Calculated properties

* amorphous 1:3:6 indium-gallium-zinc oxide, Zn atom (neighbours O at 1.92, 1.96 and 1.96 Å; nearest metal Zn at 3.02 Å; 1.78 Å from the defect) at an O vacancy (charge +1; the missing O was bonded to 1 Ga and 3 Zn; nearest metals Zn at 1.8 Å, Ga at 1.8 Å, Zn at 2.4 Å, Zn at 2.7 Å and Zn at 3.3 Å): r²SCAN (remark: not checked against measurements; a learned potential made the glass; the isotropic part lacks core polarization; this form is never the stable one in HSE06) a_iso(⁶⁷Zn) 85.1 MHz, principal ⁶⁷Zn hyperfine coupling constant of smallest magnitude 77.1 MHz, intermediate-magnitude principal value of the ⁶⁷Zn hyperfine tensor 80.6 MHz, ⁶⁷Zn HFC tensor principal value of greatest magnitude 97.6 MHz
* low-density a-InGaZnO₄ model with ρ = 5.53 g·cm⁻³, Zn atom (neighbours O at 1.89, 1.94, 2.07, 2.19 and 2.37 Å; nearest metal Ga at 2.92 Å; 3.93 Å from the defect) at interstitial H (charge 0; as H on metal; nearest metals Zn at 1.7 Å, Zn at 1.8 Å, Ga at 3.1 Å, Zn at 3.4 Å and Ga at 3.6 Å): r²SCAN (remark: a learned potential made the glass; the structure isn't a minimum in HSE06; the isotropic part lacks core polarization; this form is never the stable one in HSE06) a_iso(⁶⁷Zn) -14.3 MHz, principal ⁶⁷Zn hyperfine coupling constant of smallest magnitude -11.4 MHz, intermediate-magnitude principal value of the ⁶⁷Zn hyperfine tensor -13.1 MHz, ⁶⁷Zn HFC tensor principal value of greatest magnitude -18.5 MHz
* amorphous 5:1:6 indium-gallium-zinc oxide, Zn atom (neighbours O at 1.88, 1.89 and 1.89 Å; nearest metal In at 3.08 Å; 2.48 Å from the defect) at an O vacancy (charge +1; the missing O was bonded to 1 In and 3 Zn; nearest metals In at 2.0 Å, Zn at 2.4 Å, Zn at 2.5 Å, Zn at 2.7 Å and Zn at 3.7 Å): r²SCAN (remark: not checked against measurements; a learned potential made the glass; the isotropic part lacks core polarization; this form is never the stable one in HSE06) a_iso(⁶⁷Zn) -10.0 MHz, principal ⁶⁷Zn hyperfine coupling constant of smallest magnitude -6.9 MHz, intermediate-magnitude principal value of the ⁶⁷Zn hyperfine tensor -10.6 MHz, ⁶⁷Zn HFC tensor principal value of greatest magnitude -12.4 MHz
* amorphous In-Ga-Zn oxide (In:Ga:Zn = 1:3:2), Zn atom (neighbours O at 1.95, 1.97, 1.99 and 2.10 Å; nearest metal Zn at 3.11 Å; 4.13 Å from the defect) at interstitial H (charge 0; as H on metal; nearest metals Zn at 1.8 Å, Ga at 2.4 Å, Ga at 2.6 Å, Ga at 3.1 Å and Ga at 3.3 Å): r²SCAN (remark: a learned potential made the glass; the isotropic part lacks core polarization; this form is never the stable one in HSE06) a_iso(⁶⁷Zn) -0.3 MHz, principal ⁶⁷Zn hyperfine coupling constant of smallest magnitude -0.5 MHz, intermediate-magnitude principal value of the ⁶⁷Zn hyperfine tensor 1.4 MHz, ⁶⁷Zn HFC tensor principal value of greatest magnitude -1.7 MHz